Task: estimate the DFT (PBEsol) result for Zr2HfN3 (I4/mmm).
Answer: DOS within ~0.2 eV of E_F 0.315 states/eV per atom

Q: What does DFT (PBEsol) give for the (001) face-centered cubic ruthenium metal surface (9.5 Å film)?
A: The DOS within ~0.2 eV of E_F is 1.514 states/eV per atom.

Task: estimate the DFT (PBE) result for 1T-platinum ditelluride.
Answer: DOS within ~0.2 eV of E_F 0.379 states/eV per atom

Task: estimate the DFT (PBEsol) result for a (0001)-oriented film of Sn2Hf (about 13 Å thick, with Si for the outermost Sn).
Answer: DOS within ~0.2 eV of E_F 0.638 states/eV per atom

Q: What does DFT (PBEsol) give for OsRb2Br6 (Fm-3m)?
A: The DOS within ~0.2 eV of E_F is 0.551 states/eV per atom, the spin polarization around the Fermi energy is -98.25 % and the largest on-site spin moment is 1.161 Bohr magnetons.

Task: estimate the DFT (PBE) result for the (11-20) Nb2CN surface (P3m1) (9.8 Å film).
Answer: DOS within ~0.2 eV of E_F 0.559 states/eV per atom

Task: estimate the DFT (LDA) result for the (001) FeB-type lanthanum monosilicide surface (11.9 Å film).
Answer: DOS within ~0.2 eV of E_F 0.929 states/eV per atom

Task: estimate the DFT (r2SCAN) result for a 2D slab of ZrTe2 (zirconium ditelluride) (P-3m1) (1 layer).
Answer: DOS within ~0.2 eV of E_F 0.282 states/eV per atom

Task: estimate the vdW-DF-cx result for the (110) body-centered cubic tungsten surface (20.1 Å film).
Answer: DOS within ~0.2 eV of E_F 0.581 states/eV per atom

Q: What does DFT (r2SCAN) give for the (11-20) NiFeMn surface (P3m1) (6.1 Å film) (remark: doubtful)?
A: The DOS within ~0.2 eV of E_F is 1.468 states/eV per atom.

Q: What does rVV10 give for rock-salt scandium monocarbide (Fm-3m)?
A: The DOS within ~0.2 eV of E_F is 0.727 states/eV per atom and the average v_F is 5.557 10⁵ m/s.

Task: estimate the DFT (PBEsol) result for the (100) CuYAsP surface (P4/nmm) (3.8 Å film).
Answer: DOS within ~0.2 eV of E_F 0.356 states/eV per atom